Computed values

At the HISS level, FeTi₂O₅(001) surface (space group Cmcm, #63) (20.0 Å film) shows a magnetic moment of 0.50 μB per atom.

At the r²SCAN level, the C_N defect in Ti₂N (space group P3̄m1, #164) (1 in 9) shows a substitution energy of 2.06 eV.

At the HSE06 level, a (010) film of TiRh₂ (about 8 Å thick, with Ir for the outermost Rh) shows a calculated band gap of 0.00 eV.

At the rVV10 level, As substituting for Te (site 2 of 2) in WMoSe2Te2 (space group P-3m1) (1 in 16) shows a calculated widest gap near the Fermi level of 0.530 eV and a calculated gap between filled and empty levels of 0.000 eV.